Computed values

Task: estimate the TM result for Sr substituting for Zr in 1T-ZrTe2 in P-3m1 (1 in 9) (remark: doubtful: it includes the strain energy of another functional's geometry).
Answer: energy of substitution 0.97 eV

Q: What does rVV10 give for a Cd-for-In substitution (CdIn) in tetragonal Np2Pd2In in P4/mbm (1 in 6) (remark: not the ground state; doubtful: the cells may be in different spin or electronic states, so their differences needn't come from the stated change)?
A: The average DOS within approximately ±0.4 eV of the Fermi level is 1.907 states/eV per atom, the degree of spin polarisation around EF is 66.37 % and the total spin magnetic moment of the cell is 46.19 Bohr magnetons.